DFT results

According to ωB97M-V//ωB97X-D3(BJ), the gas-phase silylation Ir(cod)Cp + SiH4 → Ir(SiH3)(cod) + CpH (cod: 1,5-cyclooctadiene) (remark: not checked against measurements; a lower saddle may exist) has a 298 K enthalpy of the transition structure for elementary step 2 of 2 on the singlet PES relative to infinitely separated reactants of 119.0 kJ mol⁻¹.
According to LDA on r²SCAN+rVV10 geometries, a freestanding (101)-oriented Hf$_{0.5}$Zr$_{0.5}$O$_{2}$ thin film 6 cation layers thick, cut from the ferroelectric orthorhombic Pca2_1 phase (polar c axis, alternating Hf/Zr planes, 1 × (F⁻ added to the positive face, O → F on the negative face) per 37 Å² surface cell) (remark: not checked against measurements; the bare film is only metastable) has a formation energy per surface charge pair from the bare film and HF, with H$_{2}$O as byproduct (negative values are favorable) of -4.243 eV.
According to HSE06 on r²SCAN geometries, an O atom (bonded to 3 In and 1 Zn; 2.55 Å from the defect) at an O vacancy (charge 0; the missing O was bonded to 1 In and 2 Zn; nearest metals Zn at 1.7 Å, In at 1.8 Å, Zn at 2.3 Å, Zn at 3.4 Å and Zn at 3.5 Å) in amorphous In-Zn-O with In:Zn = 1:1 (remark: such values missed their lab check; a learned potential made the glass; the structure isn't a minimum in HSE06) has a NQCC C_Q for ¹⁷O of -3.66 MHz.
At the DD-r²SCAN level, N on O's site in anatase TiO2 (I41/amd) (net spin 2 μB at charge +3 and 1 μB at charge +2, in a metastable form at charge +2) (remark: one charge is never the lowest (negative U); such values missed their lab check) shows a vertical emission energy for radiative electron capture at charge state +3 of 0.22 eV and a vertical absorption energy for exciting an electron from the defect at charge +2 to the conduction band of 3.09 eV.
According to PBE0-D3(BJ) on r²SCAN+rVV10 geometries, one N2 molecule in Hf$_{2}$Si$_{2}$O$_{5}$N$_{2}$ with an amorphous structure (most stable site in a single supercell, center 2.57 Å from the nearest unperturbed host atom, shortest guest–host distance d(N–O) = 2.50 Å) (remark: not checked against measurements; a learned potential made the glass) has a solution energy (relative to the free gas, negative if bound) of 0.99 eV.
According to HSE06 ΔSCF, a C atom (bonded to 3 Si at 1.77 to 1.79 Å; 2.4 Å from the defect's centre; 1.0 Å into the 4H-SiC from the interface at the Si face (0001) of 4H-SiC) at a Si vacancy with added 2 H (charge -2; 3.4 Å into the 4H-SiC from the interface at the Si face (0001) of 4H-SiC) in a stack of SiO2 on the polar faces of 4H-SiC (remark: atoms' shifts narrowly missed their lab check; one small model of the interface) has a ΔE$_{B}$(C 1s) relative to the mean E$_{B}$ inside the 4H-SiC without the defect of -2.48 eV.
At the ωB97X-D3(BJ) (ωB97X-V for some structures) level, the gas-phase ligand exchange Ru(C2H5)Cp(CO)2 + Al(CH3)3 → Ru(C2H5)(CH3)(CO)2 + Al(CH3)2Cp shows a TS entropy at 298 K and 1 bar relative to separated reactants (singlet pathway, step 1 of 2) of -186.7 J/(mol K) and a zero-point energy contribution to the transition-state enthalpy relative to the separated reactants (singlet pathway, step 1 of 2) of 0.5 kJ mol⁻¹.
At the r²SCAN level, the point defect Au$_\text{Ga}$ in β-gallia (Ga site with 6 O ligands, mean bond length 2.00 Å, net spin moment 1 μB when the charge is -1 and 0 μB when it is -2) (remark: it has rearranged away from the named sites; one vibration describes it poorly; such values missed their lab check) shows a Huang–Rhys factor in charge state -1, starting from the geometry of charge state -2 of 100, an effective vibrational quantum ħΩ at charge -1 along the generalized coordinate Q between charge states -1 and -2 of 12 meV and an effective vibrational quantum ħΩ at charge -2 along the generalized coordinate Q between charge states -1 and -2 of 13 meV.